HSE06 run on rhombohedral Sc₃VO₆ in R-3, zirconium-on-scandium substitution, with 16.7% zirconium (remark: doubtful) finished: calculated maximum gap around the Fermi energy = 1.626 eV
r2SCAN0 run on monoclinic Hf₃ZrS₄Se₄ in P2/m finished: calculated maximum gap around the Fermi energy = 2.099 eV, calculated HOMO-LUMO energy gap ΔEHL = 2.099 eV